First-principles data

Q: What does GGA-PBEsol give for Ni8Si [I4/mmm, no. 139]?
A: The ΔHf is -0.22 eV atom⁻¹.

Task: estimate the vdW-DF3-opt2 result for NbTa2Te6 [P-31m, no. 162].
Answer: ΔHf -0.35 eV atom⁻¹

Task: estimate the r²SCAN+rVV10 result for Ga2AlAsSe3 [Cm].
Answer: ΔHf -0.68 eV atom⁻¹

Task: estimate the r²SCAN+U result for Bi3FeO6 [Cmc2_1, no. 36].
Answer: ΔHf -1.39 eV atom⁻¹

Q: What does GGA-PBEsol give for Ni3Cu2Al [P-3m1]?
A: The ΔHf is -0.26 eV atom⁻¹.

Task: estimate the r²SCAN result for AgHg2InSe4 [I-42m].
Answer: ΔHf -0.40 eV atom⁻¹

Task: estimate the r²SCAN result for O8Ti3Zn2 [P6_3mc, no. 186].
Answer: ΔHf -2.78 eV atom⁻¹

Task: estimate the r²SCAN+rVV10 result for GePrSn [Cmcm, no. 63].
Answer: ΔHf -0.75 eV atom⁻¹

Q: What does r²SCAN give for Mg4Mo2O9 [P-3c1]?
A: The ΔHf is -2.54 eV atom⁻¹.

Task: estimate the r²SCAN result for B4Hf3 [Immm, no. 71].
Answer: ΔHf -0.91 eV atom⁻¹

Q: What does r²SCAN give for Ca2Rh2Al [Immm]?
A: The ΔHf is -0.67 eV atom⁻¹.

Task: estimate the GGA-PBEsol result for ThGe [Fm-3m].
Answer: ΔHf -0.75 eV atom⁻¹

Q: What does r²SCAN give for alpha-IrV [Cmmm, no. 65]?
A: The ΔHf is -0.61 eV atom⁻¹.

Task: estimate the r²SCAN result for Mn2O7Sr3 [I4/mmm, no. 139].
Answer: ΔHf -2.71 eV atom⁻¹

Task: estimate the r²SCAN result for AlHf3Mn8 [P3m1, no. 156].
Answer: ΔHf -0.17 eV atom⁻¹

Task: estimate the r²SCAN+rVV10 result for Sc2SnTe4 [Pnma].
Answer: ΔHf -1.07 eV atom⁻¹